In2Al3As3P2 in Imm2 was studied in DD-PBE0, where its computed bandgap equals 1.7 eV.
Ir4P4Te3S in R3 was studied in DFT-HSE06, where its cell volume per atom equals 18 Å³/atom.
Within DFT-PBEsol, LiSrAs in P4/nmm (remark: doubtful) is found to have a low-frequency dielectric constant of 21.
In experiments on BaAl2O4 (P63), the refractive index is 1.683 (at 589 nm). tetragonal barium aluminate (BaAl2O4) in I4_1/a was studied in DFT-PBEsol, where its lowest optical phonon frequency at Γ (imaginary shown as negative) equals -102.7 1/cm, its orientationally averaged electronic relative permittivity εr,∞ equals 3.895, its mean long-wavelength refractive index equals 1.974 and its birefringence n∥ − n⊥ relative to the optic axis equals -0.028.
Within DFT-PBEsol, monoclinic Ba6Se3TeS2 in C2/m is found to have a lowest optical phonon frequency at Γ (imaginary shown as negative) of 47.16 1/cm.
Within DFT-r2SCAN, rhombohedral Zr3V3N4 in R32 (remark: doubtful) is found to have a ρab (phonon-limited, 300 K) of 134.9 μΩ·cm, a ρc (phonon-limited, 300 K) of 167.0 μΩ·cm, an electron-phonon interaction constant lambda of 1.234 and an electronic mean free path at T = 300 K of 1.327 nm.
Within DFT-r2SCAN, hexagonal ZrAuCd4 in P6/mmm (at the lattice parameters of ZrAuZn4) is found to have a lowest optical phonon frequency at Γ (imaginary shown as negative) of -70.45 1/cm.
When unstrained AgInTe2 (chalcopyrite, I-42d) is measured, a = 6.43, c = 12.59 Å and the density is 6.12 g/cm³ (X-ray). AgInTe2 in I-42d (-0.8% biaxial strain in the (100) plane) was studied in DFT-HSE06, where its lattice parameter c equals 12.72 Å, its mass density equals 5.832 g/cc, its avg. NN distance rNN equals 2.806 Å, its minimum distance from In to its nearest neighbors equals 2.807 Å, its longest In–X distance (X = first-shell neighbor) equals 2.808 Å and its (100) out-of-plane strain equals 1.032 %.
Within r2SCAN+D4, Rb2K3AuO2Te in Pmm2 (on the lattice of Rb2K3AgO2Te) is found to have a computed smallest direct gap of 1.589 eV.
Ca4SeTe3 in R3m was studied in DFT-PBEsol, where its K0 equals 28 GPa.
cubic HfScZnGa in F-43m was studied in DFT-r2SCAN, where its cell volume per atom equals 18 Å³/atom.
cubic Ba2AuP in Fm-3m (+1.5% biaxial strain parallel to (111), zero out-of-plane strain) was studied in DFT-r2SCAN, where its low-frequency dielectric constant equals 35.